First-principles data

* the aqueous conversion of [MoF2(OH)2(H2O)2] (distorted octahedral, triplet) to [MoF2(OH)2(H2O)] (trigonal bipyramidal, triplet), balanced by liquid water: ωB97M-V/SMD//B3LYP-D4 with no outer waters (remark: not checked against measurements) standard-state Gibbs free energy change (25 °C) 7.7 kJ/mol
* reaction Co(EtCp)2* → Co(cyclo[C(CHCH3)CHCHCHCH])(EtCp)* + H* on Al/Co-terminated CoAl(110): harmonic transition-state theory on r²SCAN+rVV10//rev-vdW-DF2 (remark: the same calculation in rev-vdW-DF2 missed its lab check on barriers; the slab's lower magnetic state isn't used) log10 of the rate constant of the forward reaction in s⁻¹ at 200 °C 6.8, log10 of the rate constant of the forward reaction in s⁻¹ at 300 °C 7.9, log10 of the rate constant of the forward reaction in s⁻¹ at 400 °C 8.7, log10 kb (s⁻¹ per site, unit coverages) at 300 °C -1.1, log10 of the reactive sticking coefficient at 300 °C 0.0
* amorphous Ga-Zn oxide (Ga:Zn = 2:1), O atom (bonded to 2 Ga and 1 Zn; 3.95 Å from the defect) at an O vacancy holding one H (charge -1; as H on metal; the missing O was bonded to 2 Ga and 1 Zn; nearest metals Ga at 1.4 Å, Zn at 1.5 Å, Ga at 2.1 Å, Zn at 3.1 Å and Ga at 3.3 Å): HSE06 on r²SCAN geometries (remark: such values missed their lab check; a learned potential made the glass; metals trap two of the electrons, and in HSE06 such forms are almost never as stable as charge +1) ¹⁷O NMR quadrupolar coupling parameter C_Q 6.13 MHz
* loss of Cl⁻ from gaseous SiHFCl⁻ to give SiHF: ωB97M-V//ωB97X-D3(BJ) (remark: not checked against measurements) 0 K dissociation energy 1.84 eV
* amorphous gallium zinc oxide (1:5 Ga:Zn) with one O replaced by N, at an O site with original bond lengths of 1.88 and 1.90 Å (Zn–O) and 1.98 Å (Ga–O): DD-PBE0 (remark: a learned potential made the glass; not checked against measurements, and a related check on crystals missed; one site in one model; includes a lasting rearrangement of the glass) energy change on filling the oxygen vacancy from ½N2 (charge 0 before and -1 after, Fermi level at the conduction band edge, negative if favourable) 0.71 eV, energy change on filling the oxygen vacancy from ½N2 (charge +2 before and -1 after, Fermi level at the conduction band edge, negative if favourable) -0.84 eV
* N dangling bond (backed by two Si) near the interface of Si3N4 on the polar faces of GaN, 1.8 Å into the amorphous Si3N4 from interface 2, the N face, (000-1), of GaN against Si3N4, total charge +1, reaction: among the atoms of N-H + H on an anion, a step that breaks N-H, N-Si and N-H and forms N-H, N-Si and N-H: HSE06 (remark: one path at one site in one model; a more direct path may be much lower; more than one step, with one saddle converged; not checked against measurements) Ea (forward) 1.75 eV, ETS − EFS 2.68 eV
* Si dangling bond (backed by three N) with added H near the interface of SiO2 on Si3N4 (model 2), 2.3 Å into the a-Si3N4 from interface 1: r2SCAN (remark: one site in one model; a lower structure may be missing; not checked against measurements) E_reaction (passivation, H2 reservoir) at EF = E_midgap of amorphous Si3N4, negative for exothermic -1.72 eV
* appearance of Cl⁺ from gaseous GaClBr under electron impact (co-products: GaBr + 2 e⁻): ωB97M-V//ωB97X-D3(BJ) (remark: not checked against measurements) minimum energy thermochemically required for the reaction at 0 K 15.02 eV